orthorhombic ordered Mg0.4Zn0.6O (Imm2), neutral O monovacancy (site 2 of 3), 30-atom supercell | DFT-PBEsol | calculated largest gap near E_F 1.653 eV | calculated HOMO-LUMO gap 1.653 eV [lab value: Mg0.4Zn0.6O (alloy, wurtzite, P63mc): optical gap 4.35 eV (film, 298 K, direct-gap plot, excitonic edge, barrier layer, optical transmittance)]
monoclinic Ag2Ni3Sn2 (Cm) | MACE-MPA-0 (machine-learned potential) | Hill-averaged shear modulus G_H 24.92 GPa | E_Hill 67.94 GPa | VRH Poisson's ratio 0.363 | polycrystalline longitudinal sound velocity 3.658 km s⁻¹ | polycrystalline shear wave velocity 1.695 km s⁻¹ | θ_D from elastic constants 220.1 K
IrPtGe2 (Pmn21), (100) surface, 5.5 Å film | SCAN (remark: doubtful: it includes the strain energy of another functional's geometry) | surface energy per unit area 1.73 J m⁻²
MgCdZnO3 (P21/m), (100) surface, 11.0 Å film | DFT-PBEsol | surface energy per unit area 1.83 J m⁻²